Relaxed structures from a DFT study of P on In's site near the interface of Al2O3 on In-terminated InP(001)

They can include metastable forms and reference structures, such as a clean host or a free molecule. Learned potentials proposed many of the starting structures, and made any amorphous part.

A periodic cell (Al58H2In55O98P49), relaxed in r2SCAN:
262
Lattice="11.8136 0 0 0 11.8136 0 0.3338 0.4991 31.6408" pbc="T T T"
In 6.444 5.724 -0.001
In 0.498 0.155 0.065
In 8.979 3.068 0.148
O 7.877 10.868 0.104
In 2.748 3.322 0.22
In 11.505 6.299 0.161
In 6.052 0.059 0.421
In 8.909 9.241 0.889
In 2.92 9.103 0.993
P 4.505 4.771 1.543
P 7.397 1.797 1.697
P 10.276 4.662 1.698
P 1.532 1.733 1.82
P 1.344 7.423 1.84
P 7.296 7.505 1.758
P 10.628 10.796 1.845
P 4.535 10.657 2.033
In 5.881 3.295 3.14
In 8.95 0.321 3.193
In 11.811 3.215 3.191
In 3.05 6.087 3.216
In 8.83 6.114 3.247
In 11.84 9.128 3.303
In 2.958 0.345 3.387
In 5.96 9.007 3.367
P 4.524 1.801 4.741
P 10.354 1.784 4.743
P 1.53 4.644 4.694
P 7.363 4.662 4.736
P 10.342 7.605 4.709
P 7.488 10.589 4.684
P 4.403 7.598 4.781
P 1.529 10.573 4.789
In 5.983 0.248 6.17
In 11.816 0.255 6.198
In 2.988 3.202 6.224
In 8.878 3.228 6.216
In 5.922 6.141 6.233
In 11.869 6.157 6.168
In 8.91 9.106 6.208
In 2.975 9.106 6.271
P 1.494 1.72 7.678
P 7.439 1.719 7.683
P 4.446 4.677 7.715
P 10.382 4.701 7.668
P 1.478 7.633 7.717
P 7.409 7.643 7.679
P 4.482 10.604 7.67
P 10.377 10.571 7.704
In 2.96 0.227 9.146
In 5.972 3.209 9.149
In 8.914 6.182 9.147
In 8.903 0.242 9.17
In 11.847 3.216 9.153
In 2.954 6.145 9.178
In 5.925 9.113 9.157
In 11.826 9.104 9.229
P 4.484 1.698 10.562
P 10.378 1.743 10.64
P 7.438 4.716 10.624
P 4.44 7.625 10.624
P 7.417 10.572 10.621
P 1.489 4.672 10.674
P 10.374 7.584 10.711
P 1.479 10.62 10.699
In 3.093 3.212 12.026
In 5.921 0.231 12.073
In 8.879 3.202 12.097
In 5.966 6.205 12.11
In 2.905 9.023 12.109
In 8.877 9.114 12.122
In 11.805 0.308 12.199
In 11.83 6.085 12.237
P 7.34 1.785 13.496
P 4.505 4.687 13.539
P 4.429 10.511 13.474
P 1.648 1.827 13.615
P 7.412 7.657 13.623
P 10.287 10.633 13.599
P 1.432 7.623 13.694
P 10.281 4.613 13.754
In 8.841 0.423 15.009
In 2.8 5.88 15.009
In 5.905 9.161 15.025
In 3.075 12.001 14.979
In 5.944 3.237 15.066
In 11.593 9.044 15.118
P 1.427 3.354 15.21
In 8.872 6.222 15.191
P 11.153 3.759 15.65
P 4.679 1.492 16.446
P 10.419 1.839 16.43
P 4.459 7.5 16.423
P 1.336 10.705 16.373
P 7.244 10.829 16.451
P 7.415 4.618 16.637
P 10.452 7.493 16.744
In 2.819 9.02 17.509
In 8.795 9.166 17.502
In 2.937 2.855 17.568
In 6.286 6.473 17.914
In 8.868 2.97 18.11
In 1.839 5.535 18.17
O 1.445 7.61 18.34
In 6.056 0.359 18.45
O 7.248 8.147 18.564
In 1.121 11.679 18.717
O 1.548 1.898 18.849
O 7.78 1.395 19.136
O 4.357 3.303 19.136
O 2.737 10.319 19.187
H 9.555 3.99 19.32
O 8.593 10.244 19.375
O 3.4 5.976 19.666
O 4.326 0.689 19.755
Al 0.794 8.197 19.825
O 5.631 10.246 19.834
O 0.805 4.577 19.868
O 6.061 5.833 19.945
O 11.196 9.212 19.949
Al 7.122 9.3 19.906
Al 4.641 4.775 19.98
Al 1.121 2.868 20.249
Al 10.054 10.667 20.341
Al 4.006 10.849 20.317
O 11.619 11.649 20.294
Al 4.348 2.217 20.742
Al 7.941 1.417 20.941
O 11.752 7.026 20.86
O 11.399 2.455 20.994
O 2.214 8.305 20.961
O 6.223 2.174 21.119
Al 3.089 6.816 21.163
O 9.52 0.474 21.32
O 2.584 2.892 21.262
Al 0.437 5.457 21.344
O 7.135 8.239 21.38
Al 6.194 6.71 21.517
O 4.735 4.017 21.578
Al 10.816 8.402 21.63
O 8.498 3.06 21.7
O 9.486 9.659 21.718
Al 11.347 0.802 21.862
O 3.152 10.625 21.946
Al 10.228 3.248 22.102
Al 6.683 3.663 22.123
O 2.109 5.629 22.094
O 4.536 6.924 22.121
O 7.28 11.947 22.125
O 4.247 1.123 22.345
O 10.878 4.893 22.336
O 6.895 5.438 22.543
Al 2.096 9.252 22.508
O 1.221 0.892 22.578
Al 3.041 4.06 22.59
O 9.74 7.413 22.668
Al 8.351 8.614 22.731
O 0.286 9.126 22.664
Al 5.924 1.056 22.804
Al 8.911 11.499 23.006
Al 2.825 12.086 23.025
O 10.79 11.505 23.286
O 10.946 2.301 23.425
O 6.445 2.674 23.57
Al 10.196 6.007 23.607
O 2.803 8.09 23.7
O 1.566 3.738 23.756
O 4.107 4.746 23.866
O 8.446 10.007 23.919
Al 1.024 2.042 23.967
Al 3.755 6.558 23.976
Al 11.761 10.274 24.005
O 8.762 1.13 24.137
O 7.514 7.72 24.055
Al 7.188 6.015 24.24
O 1.784 10.368 24.199
O 8.887 5.195 24.43
O 2.761 1.242 24.549
O 6.098 0.43 24.581
O 11.657 6.361 24.564
Al 7.267 1.743 24.8
Al 1.123 5.109 24.863
O 5.239 6.838 24.872
Al 10.24 1.629 25.072
Al 2.361 8.969 25.186
Al 8.105 8.964 25.333
O 12.028 1.437 25.412
Al 4.994 4.57 25.385
O 6.736 4.773 25.417
O 2.556 5.968 25.369
O 10.955 9.577 25.405
O 6.305 9.575 25.613
O 9.389 7.607 25.763
Al 8.468 4.134 25.892
Al 11.31 7.776 25.855
O 10.16 3.322 25.959
Al 3.657 1.407 26.069
O 4.573 2.976 26.128
Al 5.363 8.164 26.056
Al 6.036 11.255 26.058
O 7.763 2.51 26.248
O 1.204 8.324 26.33
O 3.681 8.758 26.313
O 0.998 4.289 26.445
O 9.686 0.474 26.476
O 4.526 11.822 26.749
O 8.55 9.738 26.923
Al 10.226 10.532 26.883
Al 0.718 0.986 26.999
O 4.46 5.334 27.007
Al 2.582 5.096 27.14
Al 11.366 3.598 27.232
O 11.063 6.548 27.184
Al 9.296 6.656 27.242
O 6.543 7.46 27.24
O 12.028 11.183 27.23
O 2.356 1.454 27.313
O 8.626 5.053 27.433
O 6.897 12.098 27.405
Al 8.388 1.296 27.583
Al 2.561 8.107 27.708
Al 4.783 3.652 27.888
O 11.502 2.006 28.042
O 1.896 6.446 28.089
Al 5.529 6.333 28.255
Al 7.638 8.866 28.275
O 3.041 3.807 28.371
O 10.787 9.433 28.418
Al 12.059 6.148 28.546
O 4.133 7.573 28.495
Al 5.354 12.176 28.532
O 4.856 2.083 28.62
O 6.139 4.631 28.627
O 6.076 9.694 28.646
O 8.82 7.479 28.672
O 8.559 2.685 28.756
O 11.644 4.444 28.81
O 1.976 9.538 28.828
Al 0.382 10.38 28.767
Al 3.038 1.933 28.944
Al 7.867 4.262 28.902
O 9.188 12.127 29.025
O 3.659 11.957 29.341
Al 10.626 1.241 29.414
Al 5.138 8.561 29.563
Al 10 8.407 29.683
O 11.457 7.123 29.802
O 8.463 9.551 29.783
O 6.073 7.089 29.923
O 11.77 11.73 29.888
Al 2.992 10.509 29.96
Al 8.018 11.22 29.99
O 6.422 12.046 30.012
O 1.717 2.172 30.147
Al 0.544 3.512 30.169
O 8.106 4.847 30.607
O 10.891 2.5 30.724
O 4.133 9.372 30.706
H 4.271 3.011 30.866
O 1.262 4.761 31.188
O 10.367 8.447 31.436
O 2.081 10.842 31.42

A periodic cell (Al58H2In55O98P49), relaxed in r2SCAN:
262
Lattice="11.8136 0 0 0 11.8136 0 0.3338 0.4991 31.6408" pbc="T T T"
In 0.521 0.151 0.064
In 9.004 3.071 0.139
O 7.915 10.868 0.097
In 2.771 3.331 0.208
In 11.518 6.321 0.154
In 6.091 0.062 0.42
In 8.952 9.257 0.904
In 2.961 9.109 1.004
P 4.537 4.777 1.544
P 7.437 1.801 1.701
P 10.313 4.67 1.689
P 1.57 1.74 1.817
P 1.378 7.428 1.841
P 7.341 7.511 1.759
P 10.669 10.808 1.861
P 4.579 10.665 2.037
In 5.929 3.311 3.139
In 8.998 0.343 3.207
In 0.05 3.238 3.184
In 3.098 6.105 3.217
In 8.883 6.127 3.246
In 0.082 9.142 3.311
In 3.011 0.37 3.383
In 6.015 9.023 3.366
P 4.581 1.816 4.746
P 10.408 1.817 4.745
P 1.587 4.66 4.701
P 7.42 4.676 4.736
P 10.398 7.617 4.716
P 7.539 10.606 4.692
P 4.46 7.618 4.785
P 1.59 10.597 4.788
In 0.077 0.299 6.189
In 6.046 0.272 6.182
In 3.063 3.235 6.23
In 8.93 3.249 6.229
In 0.123 6.179 6.176
In 5.995 6.169 6.229
In 8.975 9.13 6.209
In 3.052 9.148 6.271
P 1.582 1.746 7.685
P 7.493 1.742 7.708
P 4.545 4.696 7.722
P 10.445 4.721 7.676
P 1.561 7.668 7.71
P 7.479 7.666 7.688
P 4.557 10.633 7.698
P 10.437 10.627 7.681
In 0.105 3.234 9.149
In 3.064 0.287 9.176
In 8.972 0.269 9.184
In 6.042 3.231 9.2
In 3.07 6.196 9.153
In 8.982 6.202 9.156
In 6.02 9.148 9.178
In 0.096 9.178 9.178
P 1.577 4.735 10.611
P 4.556 7.644 10.648
P 10.441 7.686 10.643
P 4.553 1.751 10.658
P 10.465 1.751 10.65
P 7.555 4.711 10.673
P 7.5 10.607 10.665
P 1.551 10.673 10.68
In 6.068 0.311 12.143
In 3.069 3.277 12.065
In 0.142 6.235 12.098
In 6.066 6.19 12.138
In 3.033 9.127 12.061
In 8.966 9.126 12.147
In 11.883 0.319 12.225
In 9.058 3.245 12.163
P 4.508 10.6 13.485
P 7.559 1.797 13.617
P 1.52 1.983 13.65
P 4.56 4.691 13.566
P 1.58 7.697 13.616
P 10.656 4.679 13.667
P 7.581 7.587 13.661
P 10.382 10.606 13.659
In 3.045 0.303 14.93
P 11.917 3.252 15.025
In 3.007 6.095 15.002
In 5.982 9.127 14.964
In 6.002 3.212 15.077
In 11.822 9.072 15.12
In 8.946 0.303 15.188
In 9.05 6.042 15.191
P 4.67 1.512 16.441
P 1.433 4.585 16.38
P 4.613 7.515 16.442
P 1.47 10.748 16.382
P 7.228 10.74 16.464
P 7.522 4.548 16.645
P 10.504 7.499 16.734
P 10.412 1.513 16.838
In 2.978 9.061 17.445
In 2.957 2.862 17.613
In 8.809 9.151 17.565
In 6.371 6.391 17.953
In 8.874 2.893 18.237
In 0.296 0.311 18.27
O 1.47 7.879 18.322
In 0.347 6.14 18.408
In 6 0.312 18.464
O 7.293 8.09 18.601
O 1.471 1.962 18.785
O 4.336 3.279 19.126
O 7.695 1.359 19.178
H 9.5 4.079 19.336
O 2.611 10.095 19.292
O 8.558 10.238 19.386
O 3.319 5.96 19.63
O 4.248 0.637 19.745
Al 1.241 8.934 19.708
O 0.642 4.566 19.836
O 5.561 10.198 19.801
O 6.017 5.781 19.945
Al 7.082 9.271 19.92
O 11.336 9.287 19.921
Al 4.53 4.785 19.959
Al 1.05 2.88 20.213
O 11.552 11.706 20.237
Al 10.049 10.647 20.346
Al 3.904 10.799 20.311
O 11.652 6.907 20.587
Al 4.289 2.191 20.731
Al 7.875 1.379 20.974
O 11.337 2.442 20.983
O 6.159 2.142 21.133
Al 3.012 6.762 21.111
O 2.181 8.276 21.073
O 2.512 2.897 21.218
O 9.454 0.431 21.348
Al 0.369 5.452 21.345
O 7.092 8.202 21.38
Al 6.126 6.681 21.517
Al 10.892 8.302 21.466
O 4.669 3.991 21.558
O 9.518 9.519 21.61
O 8.445 3.028 21.7
Al 11.308 0.787 21.849
O 3.113 10.6 21.974
Al 10.178 3.227 22.113
Al 6.606 3.647 22.116
O 2.027 5.601 22.09
O 4.461 6.874 22.113
O 7.216 11.924 22.156
O 4.183 1.132 22.34
O 10.855 4.854 22.369
O 6.837 5.412 22.542
O 1.179 0.877 22.574
Al 2.99 4.044 22.571
O 9.794 7.349 22.61
O 0.264 9.037 22.645
Al 2.084 9.211 22.596
Al 8.407 8.542 22.675
Al 5.858 1.045 22.816
Al 8.867 11.505 23.026
Al 2.78 12.073 23.01
O 10.759 11.454 23.254
O 10.902 2.26 23.422
O 6.393 2.66 23.574
Al 10.177 5.984 23.625
O 1.546 3.698 23.761
O 2.806 8.064 23.767
O 4.077 4.715 23.856
O 8.471 9.958 23.857
Al 0.987 2.012 23.966
Al 3.753 6.533 23.959
O 7.548 7.68 24.019
Al 11.698 10.19 23.964
O 8.722 1.112 24.157
Al 7.149 5.993 24.235
O 1.719 10.302 24.213
O 8.856 5.165 24.428
O 6.05 0.42 24.593
O 2.726 1.183 24.557
O 11.645 6.328 24.582
Al 7.219 1.734 24.807
O 5.25 6.825 24.841
Al 1.112 5.076 24.864
Al 10.209 1.614 25.084
Al 2.336 8.943 25.234
Al 8.112 8.932 25.289
O 11.998 1.426 25.417
Al 4.966 4.513 25.372
O 6.705 4.741 25.411
O 2.548 5.927 25.378
O 10.934 9.533 25.404
O 6.303 9.548 25.577
O 9.381 7.568 25.756
Al 8.439 4.115 25.892
Al 11.299 7.737 25.864
O 10.133 3.3 25.97
Al 5.353 8.144 26.037
Al 3.641 1.356 26.065
O 4.555 2.928 26.124
Al 6.025 11.22 26.059
O 7.738 2.489 26.255
O 3.672 8.724 26.346
O 0.983 4.256 26.449
O 1.184 8.29 26.374
O 9.672 0.448 26.477
O 4.514 11.777 26.757
O 8.535 9.709 26.892
Al 10.215 10.503 26.874
Al 0.705 0.956 26.992
O 4.452 5.296 26.997
Al 2.57 5.062 27.136
Al 11.352 3.568 27.234
O 11.043 6.51 27.192
Al 9.278 6.628 27.239
O 6.515 7.439 27.233
O 12.019 11.152 27.224
O 2.345 1.413 27.312
O 8.595 5.032 27.434
O 6.89 12.067 27.404
Al 8.376 1.275 27.586
Al 2.55 8.064 27.738
Al 4.774 3.618 27.886
O 11.497 1.976 28.043
O 1.883 6.402 28.103
Al 5.513 6.306 28.253
Al 7.616 8.849 28.251
O 3.032 3.769 28.365
O 10.77 9.416 28.411
O 4.113 7.524 28.53
Al 5.35 12.133 28.534
O 4.854 2.047 28.618
O 6.118 4.608 28.64
Al 12.042 6.114 28.552
O 6.044 9.678 28.613
O 8.802 7.464 28.661
O 8.533 2.663 28.763
O 11.632 4.411 28.817
O 1.962 9.505 28.85
Al 0.372 10.352 28.762
Al 3.036 1.897 28.936
Al 7.849 4.242 28.906
O 9.193 12.111 29.024
O 3.653 11.927 29.343
Al 10.637 1.211 29.421
Al 5.133 8.54 29.557
Al 9.979 8.395 29.672
O 11.43 7.094 29.8
O 8.436 9.533 29.764
O 6.09 7.084 29.916
O 11.78 11.701 29.893
Al 2.985 10.484 29.97
Al 8.028 11.205 29.988
O 6.426 12.014 30.017
O 1.726 2.146 30.151
Al 0.557 3.491 30.168
O 8.113 4.838 30.605
O 10.905 2.477 30.728
O 4.14 9.355 30.709
H 4.297 3.034 30.852
O 1.279 4.746 31.178
O 10.388 8.476 31.417
O 2.099 10.833 31.441
In 6.799 6.23 31.635

A periodic cell (Al58H2In55O98P49), relaxed in r2SCAN:
262
Lattice="11.8136 0 0 0 11.8136 0 0.3338 0.4991 31.6408" pbc="T T T"
In 6.454 5.722 0.005
In 0.507 0.144 0.073
In 8.985 3.056 0.147
O 7.885 10.853 0.105
In 2.753 3.316 0.228
In 11.494 6.303 0.167
In 6.058 0.047 0.418
In 8.918 9.237 0.91
In 2.934 9.095 1.003
P 4.506 4.773 1.549
P 7.399 1.79 1.697
P 10.273 4.659 1.7
P 1.527 1.732 1.83
P 1.343 7.423 1.844
P 7.301 7.502 1.772
P 10.634 10.795 1.861
P 4.542 10.656 2.04
In 5.882 3.291 3.143
In 8.95 0.323 3.205
In 11.803 3.216 3.199
In 3.046 6.087 3.224
In 8.832 6.108 3.261
In 11.847 9.125 3.318
In 2.961 0.346 3.39
In 5.963 9.008 3.378
P 4.522 1.802 4.748
P 1.522 4.647 4.701
P 7.358 4.659 4.747
P 10.343 7.603 4.723
P 7.483 10.597 4.695
P 10.338 1.798 4.76
P 4.397 7.604 4.791
P 1.533 10.579 4.799
In 5.977 0.251 6.186
In 11.819 0.272 6.197
In 2.984 3.209 6.225
In 5.916 6.143 6.24
In 11.863 6.151 6.188
In 8.91 9.113 6.212
In 8.851 3.225 6.25
In 2.98 9.12 6.287
P 1.504 1.724 7.687
P 7.391 1.729 7.73
P 4.436 4.679 7.721
P 10.371 4.694 7.69
P 1.482 7.64 7.723
P 7.4 7.654 7.676
P 4.481 10.617 7.704
P 10.365 10.602 7.694
In 2.974 0.26 9.181
In 8.895 0.258 9.184
In 5.901 3.207 9.211
In 11.841 3.197 9.168
In 2.96 6.153 9.186
In 8.888 6.186 9.15
In 5.935 9.119 9.177
In 11.825 9.139 9.196
P 7.41 4.711 10.626
P 4.459 7.62 10.645
P 10.358 7.642 10.649
P 4.398 1.744 10.706
P 10.352 1.75 10.662
P 1.444 4.722 10.657
P 1.476 10.638 10.692
P 7.412 10.591 10.652
In 5.968 0.29 12.117
In 2.913 3.283 12.138
In 8.97 3.353 12.135
In 5.968 6.177 12.14
In 2.932 9.066 12.08
In 8.865 9.084 12.117
In 11.764 0.272 12.192
In 11.711 6.102 12.197
P 7.474 1.81 13.528
P 4.47 10.529 13.471
P 4.49 4.648 13.59
P 1.467 7.613 13.598
P 10.332 10.526 13.635
P 1.407 1.839 13.744
P 10.534 4.5 13.738
P 7.49 7.58 13.66
In 3.039 12.031 14.911
In 8.943 0.354 15.008
In 2.913 6.045 14.993
In 5.988 9.161 14.981
In 5.953 3.154 15.076
In 9.006 5.978 15.065
In 11.772 9.001 15.131
P 0.774 2.441 15.83
P 4.659 1.445 16.44
P 4.583 7.496 16.406
P 1.438 10.681 16.374
P 1.427 4.515 16.512
P 7.325 10.803 16.457
P 10.577 1.706 16.582
P 7.443 4.569 16.618
P 10.448 7.413 16.715
In 2.963 9.021 17.438
In 8.817 9.115 17.532
In 3.048 2.872 17.67
In 6.324 6.413 17.951
In 8.879 3.034 18.13
In 0.404 0.359 18.209
O 1.473 7.845 18.353
In 6.059 0.355 18.454
In 0.286 6.145 18.453
O 7.268 8.116 18.572
O 1.54 1.969 18.849
O 7.83 1.426 19.105
O 4.449 3.276 19.156
H 9.738 4.071 19.222
O 2.655 10.082 19.283
O 8.605 10.229 19.357
O 3.402 5.959 19.649
O 4.293 0.651 19.736
Al 1.284 8.928 19.722
O 5.612 10.231 19.793
O 0.689 4.586 19.884
Al 7.116 9.285 19.908
Al 4.609 4.785 19.987
O 6.089 5.786 19.96
O 11.393 9.307 19.961
O 11.541 11.753 20.122
Al 1.105 2.905 20.253
Al 10.085 10.643 20.319
Al 3.946 10.81 20.293
O 11.664 6.914 20.61
Al 4.359 2.197 20.737
Al 7.956 1.409 20.933
O 11.385 2.458 21
O 6.237 2.142 21.092
Al 3.071 6.769 21.118
O 2.225 8.276 21.085
O 2.581 2.918 21.236
O 9.51 0.441 21.322
Al 0.417 5.478 21.382
O 7.134 8.217 21.369
Al 6.18 6.693 21.527
Al 10.925 8.32 21.489
O 4.746 3.986 21.582
O 9.544 9.538 21.606
O 8.51 3.053 21.672
Al 11.352 0.785 21.798
O 3.143 10.616 21.959
Al 10.232 3.243 22.131
Al 6.662 3.653 22.104
O 2.083 5.622 22.111
O 4.516 6.888 22.126
O 7.284 11.929 22.112
O 4.252 1.131 22.327
O 10.896 4.873 22.392
O 1.217 0.889 22.542
O 6.891 5.418 22.546
Al 3.039 4.054 22.591
O 9.824 7.37 22.626
Al 2.126 9.223 22.603
Al 8.435 8.557 22.674
O 0.306 9.036 22.662
Al 5.93 1.034 22.792
Al 8.921 11.502 23
Al 2.826 12.099 22.987
O 10.814 11.452 23.207
O 10.941 2.283 23.443
O 6.462 2.648 23.547
Al 10.205 6.004 23.641
O 1.577 3.707 23.762
O 2.851 8.083 23.775
O 4.115 4.73 23.865
O 8.504 9.97 23.854
Al 1.006 2.018 23.955
Al 3.783 6.545 23.965
O 7.567 7.691 24.014
Al 11.739 10.204 23.968
O 8.777 1.103 24.142
Al 7.185 5.999 24.24
O 1.757 10.317 24.216
O 8.889 5.175 24.439
O 2.758 1.209 24.532
O 6.108 0.409 24.568
O 11.678 6.344 24.59
Al 7.273 1.725 24.79
Al 1.139 5.083 24.869
O 5.275 6.825 24.86
Al 10.242 1.625 25.093
Al 2.368 8.959 25.241
Al 8.135 8.945 25.285
O 12.029 1.408 25.409
Al 4.992 4.547 25.388
O 6.734 4.747 25.413
O 2.575 5.935 25.381
O 10.96 9.552 25.404
O 6.325 9.554 25.576
O 9.406 7.578 25.751
Al 8.465 4.118 25.897
Al 11.327 7.752 25.869
O 10.162 3.307 25.975
Al 5.376 8.152 26.048
Al 6.046 11.231 26.046
Al 3.657 1.382 26.055
O 4.572 2.952 26.125
O 7.771 2.487 26.239
O 1.211 8.304 26.374
O 3.698 8.737 26.358
O 9.693 0.457 26.483
O 1.005 4.264 26.452
O 4.533 11.799 26.731
O 8.555 9.717 26.89
Al 10.234 10.511 26.878
Al 0.723 0.961 26.996
O 4.469 5.313 27.01
Al 2.588 5.073 27.143
Al 11.375 3.579 27.242
O 11.065 6.526 27.196
Al 9.299 6.638 27.237
O 6.534 7.447 27.243
O 12.037 11.159 27.235
O 2.362 1.431 27.303
O 8.618 5.04 27.436
O 6.903 12.075 27.398
Al 8.389 1.28 27.586
Al 2.569 8.075 27.745
Al 4.789 3.63 27.891
O 11.512 1.983 28.044
O 1.898 6.413 28.106
Al 7.63 8.856 28.249
Al 5.529 6.318 28.266
O 3.048 3.782 28.372
O 10.783 9.42 28.416
O 4.128 7.535 28.541
Al 5.359 12.145 28.524
O 4.864 2.056 28.616
O 6.134 4.617 28.642
Al 12.058 6.127 28.561
O 6.057 9.683 28.614
O 8.817 7.471 28.658
O 8.54 2.673 28.755
O 11.645 4.422 28.821
Al 0.385 10.356 28.772
Al 3.044 1.91 28.937
Al 7.863 4.252 28.908
O 1.977 9.511 28.854
O 9.195 12.12 29.031
O 3.661 11.934 29.33
Al 10.643 1.216 29.419
Al 5.148 8.551 29.567
Al 9.986 8.399 29.677
O 11.449 7.11 29.808
O 8.448 9.541 29.76
O 6.103 7.092 29.925
O 11.779 11.704 29.898
Al 2.998 10.495 29.971
Al 8.026 11.21 29.992
O 6.425 12.021 30.01
O 1.725 2.15 30.147
Al 0.554 3.492 30.176
O 8.112 4.84 30.611
O 10.898 2.48 30.727
O 4.151 9.368 30.715
H 4.277 2.994 30.883
O 1.266 4.744 31.194
O 10.355 8.449 31.43
O 2.098 10.838 31.433
